{"compound": "Ga4Ni8Sc2TaZr", "space_group": "Imm2", "method": "PET-OMat-S (machine-learned potential)", "formation energy [eV/atom]": -0.53}
{"compound": "Ta10Ge5Si", "space_group": "I422", "method": "PET-OMat-S (machine-learned potential)", "formation energy [eV/atom]": -0.38}
{"compound": "Ge2N2O", "space_group": "Cmc2_1", "method": "LDA", "formation energy [eV/atom]": -0.79}
{"compound": "MoRu5Co", "space_group": "P3m1", "method": "WC", "remark": "doubtful: it includes the strain energy of another functional's geometry", "formation energy [eV/atom]": 0.08}
{"compound": "BLiSe2", "space_group": "I-42d", "method": "MACE-MPA-0 (machine-learned potential)", "formation energy [eV/atom]": -0.55}
{"compound": "La4OSSe4", "space_group": "Amm2", "method": "BEEF-vdW", "remark": "doubtful: it includes the strain energy of another functional's geometry", "formation energy [eV/atom]": -2.31}
{"compound": "Pd4SeS7", "space_group": "R3", "method": "TPSS", "remark": "doubtful: it includes the strain energy of another functional's geometry", "formation energy [eV/atom]": -0.13}
{"compound": "MoN4TaW2", "space_group": "P-6m2", "method": "AM05", "remark": "doubtful: it includes the strain energy of another functional's geometry", "formation energy [eV/atom]": -0.77}
{"compound": "Ca3YZr2N6", "space_group": "C2/m", "method": "PET-MAD-S 1.6 (machine-learned potential)", "formation energy [eV/atom]": -1.66}
{"compound": "AuCu", "space_group": "Pm-3m", "method": "r²SCAN+SOC", "formation energy [eV/atom]": -0.06, "experimental value": "AuCu (phase not stated): formation enthalpy -4.46 kcal/mol (298.15 K)"}
{"compound": "Al3InMo2Sc", "space_group": "Fmm2", "method": "HSE", "formation energy [eV/atom]": -0.28}
{"compound": "Fe3S4", "space_group": "P6_3/m", "method": "r²SCAN", "formation energy [eV/atom]": -0.35}